First-principles data

1. Ta4Cl16F4 crystal, I-4 phase, molecular solid, 1 formula unit in each primitive cell: rev-vdW-DF2 mean Ta–Cl bond distance 2.292 Å, mean Ta–F bond distance 2.092 Å, shortest Cl···Cl contact between neighboring molecules 3.51 Å, closest intermolecular Cl···F contact 4.36 Å, closest intermolecular Ta···Cl contact 4.32 Å